First-principles data

H replacing C (H$_\text{C}$) in beta-SiC (charge +1, H relaxed off the site, like an interstitial beside a vacancy) was studied in HSE06 (partly with r2SCAN force constants) + T-matrix (remark: not checked against measurements; the defect's scattering is probably a little low; a charged defect's resonance can depend on the cell's size; from a small supercell, whose images affect the defect strongly), where its lowest phonon scattering resonance frequency (sharp or broad) from phase-shift analysis equals 4.7 THz. Sb replacing In (Sb$_\text{In}$) in zinc-blende InP (neutral) was studied in r2SCAN + T-matrix (remark: not checked against measurements), where its lowest phonon scattering resonance frequency (sharp or broad) from phase-shift analysis equals 1.3 THz. A substitutional Mn dopant (Mn$_\text{Ge}$) in diamond-cubic Ge (space group Fd-3m) (neutral, 3 unpaired electrons) was studied in HSE06 (partly with r2SCAN force constants) + T-matrix (remark: not checked against measurements; leaves out scattering by the defect's spin or reorientation; from a small supercell, whose images affect the defect strongly), where its lowest phonon scattering resonance frequency (sharp or broad) from phase-shift analysis equals 1.7 THz. Within HSE06 (partly with r2SCAN force constants) + T-matrix, C replacing Zr (C$_\text{Zr}$) in m-ZrO$_{2}$ (neutral, C relaxed off the site, like an interstitial beside a vacancy) (remark: not checked against measurements; the host's anharmonic force constants fit less well than usual) is found to have a lowest phonon scattering resonance frequency (sharp or broad) from phase-shift analysis of 5.6 THz. Within HSE06 (partly with r2SCAN force constants) + T-matrix, B at an interstitial site (B$_\text{i}$) in beta-Si$_{3}$N$_{4}$ (charge +1) (remark: not checked against measurements; the defect's scattering is probably a little low; a charged defect's resonance can depend on the cell's size; this method makes the pure crystal's conductivity far too high) is found to have a lowest phonon scattering resonance frequency (sharp or broad) from phase-shift analysis of 5.2 THz. A substitutional Pd dopant (Pd$_\text{C}$) in cubic diamond (C) (charge +1, 1 unpaired electron) was studied in HSE06 (partly with r2SCAN force constants) + T-matrix (remark: not checked against measurements; leaves out scattering by the defect's spin or reorientation; rough, as its spin state depends on the k-points), where its lowest phonon scattering resonance frequency (sharp or broad) from phase-shift analysis equals 4.4 THz. Sb replacing Zn (Sb$_\text{Zn}$) in zinc-blende ZnSe (charge +1) was studied in HSE06 (partly with r2SCAN force constants) + T-matrix (remark: not checked against measurements; the defect's scattering is probably a little low; a charged defect's resonance can depend on the cell's size; from a small supercell, whose images affect the defect strongly), where its lowest phonon scattering resonance frequency (sharp or broad) from phase-shift analysis equals 1.1 THz. Ca replacing Mg (Ca$_\text{Mg}$) in Mg1 O1 (space group Fm-3m) (neutral) was studied in HSE06 (partly with r2SCAN force constants) + T-matrix (remark: not checked against measurements), where its lowest phonon scattering resonance frequency (sharp or broad) from phase-shift analysis equals 11 THz. Within PBEsol (partly with r2SCAN force constants) + T-matrix, P replacing O (P$_\text{O}$) in beta-Ga$_{2}$O$_{3}$ (threefold (two tetrahedral Ga neighbors) O site, charge -1, P relaxed off the site) (remark: not checked against measurements; the defect's scattering is probably a little low; a charged defect's resonance can depend on the cell's size) is found to have a lowest phonon scattering resonance frequency (sharp or broad) from phase-shift analysis of 2.7 THz. Within r2SCAN + T-matrix, a vacant O lattice site in α-Al$_{2}$O$_{3}$ (charge +2) (remark: not checked against measurements; the defect's scattering is probably a little low; a charged defect's resonance can depend on the cell's size; a lower structure may have been missed; this charge state may not be the stable one) is found to have a lowest phonon scattering resonance frequency (sharp or broad) from phase-shift analysis of 8.9 THz. F at an interstitial site (F$_\text{i}$) in zinc-blende GaAs (charge +1) was studied in r2SCAN + T-matrix (remark: not checked against measurements; the defect's scattering is probably a little low; a charged defect's resonance can depend on the cell's size; rough, as an atom is too loosely held to be harmonic; its structure depends on the supercell's size), where its lowest phonon scattering resonance frequency (sharp or broad) from phase-shift analysis equals 0.72 THz. Within PBEsol (partly with r2SCAN force constants) + T-matrix, a substitutional Mn dopant (Mn$_\text{Si}$) in c-Si (neutral, 3 unpaired electrons) (remark: not checked against measurements; leaves out scattering by the defect's spin or reorientation; rough, as its electronic state depends on the k-points; rough, as an atom is too loosely held to be harmonic) is found to have a lowest phonon scattering resonance frequency (sharp or broad) from phase-shift analysis of 0.86 THz. Mn replacing Sn (Mn$_\text{Sn}$) in cassiterite (SnO$_{2}$) (neutral, 3 unpaired electrons) was studied in HSE06 (partly with r2SCAN force constants) + T-matrix (remark: not checked against measurements; leaves out scattering by the defect's spin or reorientation), where its lowest phonon scattering resonance frequency (sharp or broad) from phase-shift analysis equals 4.4 THz. Within PBEsol (partly with r2SCAN force constants) + T-matrix, C replacing Al (C$_\text{Al}$) in wurtzite AlN (charge +1) (remark: not checked against measurements; the defect's scattering is probably a little low; a charged defect's resonance can depend on the cell's size) is found to have a lowest phonon scattering resonance frequency (sharp or broad) from phase-shift analysis of 9.4 THz. Within PBEsol (partly with r2SCAN force constants) + T-matrix, Ni at an interstitial site (Ni$_\text{i}$) in c-In$_{2}$O$_{3}$ (charge +4) (remark: not checked against measurements; the defect's scattering is probably a little low; a charged defect's resonance can depend on the cell's size) is found to have a lowest phonon scattering resonance frequency (sharp or broad) from phase-shift analysis of 2.0 THz. Si replacing In (Si$_\text{In}$) in zinc-blende InAs (space group F-43m) (charge +1) was studied in r2SCAN + T-matrix (remark: not checked against measurements; the defect's scattering is probably a little low; a charged defect's resonance can depend on the cell's size; the host's gap nearly or wholly closes in this functional), where its lowest phonon scattering resonance frequency (sharp or broad) from phase-shift analysis equals 2.5 THz. Within HSE06 (partly with r2SCAN force constants) + T-matrix, B on Al's site in zinc-blende AlP (space group F-43m) (neutral) (remark: not checked against measurements) is found to have a lowest phonon scattering resonance frequency (sharp or broad) from phase-shift analysis of 6.6 THz. Within HSE06 (partly with r2SCAN force constants) + T-matrix, Mn on In's site in ZnInGaO4 (space group R3m) (ordered model, charge +1, 3 unpaired electrons) (remark: not checked against measurements; the defect's scattering is probably a little low; a charged defect's resonance can depend on the cell's size; leaves out scattering by the defect's spin or reorientation; the change in the bonds probably reaches beyond the atoms calculated; the real, disordered material conducts heat much less well) is found to have a lowest phonon scattering resonance frequency (sharp or broad) from phase-shift analysis of 2.6 THz. C at an interstitial site (C$_\text{i}$) in zinc-blende BP (charge +1, 1 unpaired electron) was studied in r2SCAN + T-matrix (remark: not checked against measurements; leaves out scattering by the defect's spin or reorientation), where its lowest phonon scattering resonance frequency (sharp or broad) from phase-shift analysis equals 6.0 THz. P on Ge's site in zinc-blende GeSi (space group F-43m) (ordered model, charge +1) was studied in HSE06 (partly with r2SCAN force constants) + T-matrix (remark: not checked against measurements; the real, disordered material conducts heat much less well), where its lowest phonon scattering resonance frequency (sharp or broad) from phase-shift analysis equals 4.8 THz. Within PBEsol (partly with r2SCAN force constants) + T-matrix, Y replacing Ga (Y$_\text{Ga}$) in zinc-blende GaP (neutral) (remark: not checked against measurements; from a small supercell, whose images affect the defect strongly) is found to have a lowest phonon scattering resonance frequency (sharp or broad) from phase-shift analysis of 1.7 THz. B replacing N (B$_\text{N}$) in wurtzite GaN (charge +4, B relaxed off the site, like an interstitial beside a vacancy) was studied in r2SCAN + T-matrix (remark: not checked against measurements; the defect's scattering is probably a little low; a charged defect's resonance can depend on the cell's size; rough, as a distortion around the defect is nearly unstable), where its lowest phonon scattering resonance frequency (sharp or broad) from phase-shift analysis equals 2.1 THz. Pt replacing Zn (Pt$_\text{Zn}$) in B4 ZnO (neutral, 2 unpaired electrons, Pt relaxed off the site) was studied in HSE06 (partly with r2SCAN force constants) + T-matrix (remark: not checked against measurements; leaves out scattering by the defect's spin or reorientation), where its lowest phonon scattering resonance frequency (sharp or broad) from phase-shift analysis equals 1.0 THz. Hf replacing B (Hf$_\text{B}$) in cubic BAs (charge +1, Hf relaxed off the site) was studied in PBEsol (partly with r2SCAN force constants) + T-matrix (remark: not checked against measurements; from a small supercell, whose images affect the defect strongly), where its lowest phonon scattering resonance frequency (sharp or broad) from phase-shift analysis equals 2.3 THz. Within HSE06 (partly with r2SCAN force constants) + T-matrix, interstitial Li in wurtzite BeO (space group P63mc) (charge +1) (remark: not checked against measurements; the defect's scattering is probably a little low; a charged defect's resonance can depend on the cell's size) is found to have a lowest phonon scattering resonance frequency (sharp or broad) from phase-shift analysis of 14 THz.